Computed values

the reactant complex of the gas-phase oxidative addition Rh(acac) + CH3OH → RhH(CH3O)(acac), triplet; acac: acetylacetonate; ωB97M-V//ωB97X-D3(BJ) (remark: not checked against measurements; a ground state's spin is unsure); enthalpy at 298 K relative to the separated reactants -70.0 kJ/mol